Computed values

| compound | symmetry | theory | remark | result |
|---|---|---|---|---|
| RbErZnTe3 | Cmcm | HSE06 hybrid DFT | 4f levels left out | theoretical minimum direct band gap 2.08 eV |
| Cs3Tl3CrBr8 | C2/m | r2SCAN+U+rVV10 | - | theoretical minimum direct band gap 1.49 eV; theoretical band gap in the presence of spin-orbit coupling 1.42 eV |